DFT results

Compound & Space group & System & Method & Remark & Result \\
\hline
LaNi$_4$B & No. 162 & Al substituting for B, 1 of 6 replaced & r²SCAN & - & DOS near E$_F$ (about ±0.4 eV) 0.577 states/eV per atom \\
NaAuI3 & C2/m & - & TPSS & doubtful: it includes the strain energy of another functional's geometry & formation enthalpy -0.6 eV per atom \\
CaAu$_2$SiGe & No. 42 & - & r²SCAN & - & DOS near E$_F$ (about ±0.4 eV) 0.281 states/eV per atom \\
Hf$_2$Cu$_3$Ga & No. 69 & neutral Hf monovacancy (next to 10 Cu, 2 Ga and 2 Hf), pure-element reservoirs, 36-atom supercell & r²SCAN & - & defect formation energy 2.7 eV \\